DFT results

When Zn3Se2S (Cmc2_1, orthorhombic) is calculated with DFT (LDA), the volume is 21.1 Å3/atom.

We ran EAM (force field) on Pd2Au (I4/mmm) and found that its volume is 15.5 Å3/atom.

We ran DFT-HSE06 on Cu2AgSn2 (P-3m1, trigonal) and found that its volume is 19.1 Å3/atom.

We ran r²SCAN-L on NiGa2Al6 (P-62m) and found that its volume is 15.8 Å3/atom.